Calculated properties

C5H6ClCrNO3 [Cc]; r²SCAN+rVV10; average partial charge on nitrogen by Bader partitioning -1.36 e; average partial charge on hydrogen by Bader partitioning 0.21 e; average partial charge on chromium by Bader partitioning 2.09 e; average partial charge on carbon by Bader partitioning 0.20 e; average partial charge on oxygen by Bader partitioning -0.81 e; average partial charge on chlorine by Bader partitioning -0.54 e